Calculated properties

We ran LDA on trigonal InSbSSe<sub>2</sub> [P3m1, trigonal] (strained +4.5% in shear between [11-20] and [1-100]) and found that its energy relative to the unstrained cell is 4.262 meV/atom and its shear stress is 1.212 GPa.
When cubic Mg<sub>3</sub>NSb [Pm-3m, cubic] (biaxially strained by -0.8% in the (001) plane) is calculated with PBEsol, the energy relative to the unstrained cell is 1.153 meV/atom and the mean in-plane stress, positive in tension is -1.409 GPa.
When rhombohedral Cs<sub>4</sub>ZnP<sub>2</sub> [R-3m, rhombohedral] (biaxially strained by -0.8% in the (0001) plane) is calculated with r2SCAN, the energy relative to the unstrained cell is 0.577 meV/atom and the mean in-plane stress, positive in tension is -0.270 GPa.
When orthorhombic SiC [Cmmm, orthorhombic] (ε<sub>biax</sub> = +1.6% in the (001) plane, all other strains zero) is calculated with PBEsol+D3(BJ), the energy relative to the unstrained cell is 6.596 meV/atom and the mean in-plane stress, positive in tension is 4.547 GPa.
When cubic spinel CdIn<sub>2</sub>O<sub>4</sub> (ε<sub>biax</sub> = +2.4% in the (111) plane, all other strains zero) is calculated with MACE-MPA-0 (machine-learned potential), the energy relative to the unstrained cell is 14.13 meV/atom and the mean in-plane stress, positive in tension is 6.158 GPa.
We ran SevenNet-0 (machine-learned potential) on monoclinic InAl<sub>3</sub>P<sub>2</sub>Sb<sub>2</sub> [Cm, monoclinic] (strained +0.75% in shear between [010] and [001]) and found that its energy relative to the unstrained cell is 0.080 meV/atom and its shear stress is 0.130 GPa.
We ran rVV10 on laitakarite (Bi4Se3) [R-3m] (+3% biaxial strain in the (0001) plane, other dimensions held) and found that its energy relative to the unstrained cell is 16.75 meV/atom and its mean in-plane stress, positive in tension is 2.660 GPa.
We ran PBEsol on rhombohedral ordered Sc<sub>0.5</sub>Ga<sub>0.5</sub>N [R-3m, rhombohedral] (uniaxial [11-20] strain of +1.6%) and found that its energy relative to the unstrained cell is 2.139 meV/atom and its uniaxial stress, positive in tension is 4.309 GPa.